{"compound": "zinc-blende gallium(III) phosphide", "system": "Si–Si defect pair (Si(Ga)–Si(Ga)), charge +1, C2v symmetry, local vibrational mode: the 2nd highest of 6, shared by the defect's Si and Si", "method": "r2SCAN meta-GGA", "displacement angle θ relative to ⟨110⟩ (one Si of the two in the defect) [°]": 6}